Calculations on Bi2 Ca3 (P-3m1) with r²SCAN (remark: doubtful: it relaxed to a cell whose proportions differ from the given one's by over 8%) yield a formation energy of -1.03 eV per atom. In experiments on it, the formation enthalpy is -448 kJ/mol, or -0.928 eV/atom (La2O3 type (D5_2), 298 K).